First-principles data

[LDA] CuPt-type InGaP2, under biaxial strain of +1.5% in the (0001) plane: orientationally averaged effective hole mass (harmonic average) = 0.175 m₀, strain energy = 4.758 meV per atom, average in-plane stress (σ_xx + σ_yy)/2 (tensile > 0) = 2.367 GPa
[LDA] WMoTe4 (No. 59), uniaxial strain ∥ [001]: +0.75%: orientationally averaged effective hole mass (harmonic average) = 1.263 m₀
[RPBE] MgCdS2 (No. 160), under biaxial strain of +1% in the (0001) plane: orientationally averaged effective hole mass (harmonic average) = 0.508 m₀, strain energy = 1.446 meV per atom, average in-plane stress (σ_xx + σ_yy)/2 (tensile > 0) = 0.866 GPa
[PBE] bismuth(III) chloride (No. 176): orientationally averaged effective hole mass (harmonic average) = 1.876 m₀